A nickel atom occupying a tin lattice site (NiSn) in rutile SnO2 in P42/mnm, No. 136 (net spin moment: 3 μB for charge -1, 2 μB for charge -2) was studied in DD-r2SCAN (remark: the spin is unsure; such values missed their lab check), where its E(q = -1, Req of q = -2) − E(q = -1, Req of q = -1) equals 0.78 eV, its Huang–Rhys factor in charge state -1, starting from the geometry of charge state -2 equals 12, its effective phonon frequency ħΩ for charge state -1 in the -1/-2 configuration coordinate diagram equals 61 meV, its E(q = -2, Req of q = -1) − E(q = -2, Req of q = -2) equals 0.78 eV, its Huang–Rhys factor in charge state -2, starting from the geometry of charge state -1 equals 12 and its effective phonon frequency ħΩ for charge state -2 in the -1/-2 configuration coordinate diagram equals 60 meV.
A barium atom occupying a zirconium lattice site (BaZr) in monoclinic ZrO2 in P21/c, No. 14 (net spin moment: 0 μB for charge 0, 1 μB for charge -1) was studied in HISS (remark: a lower electronic state was found; one charge is never the lowest (negative U); from an extrapolated curve; such values missed their lab check), where its E(q = -1, Req of q = 0) − E(q = -1, Req of q = -1) equals 4.32 eV and its Huang–Rhys factor in charge state -1, starting from the geometry of charge state 0 equals 110.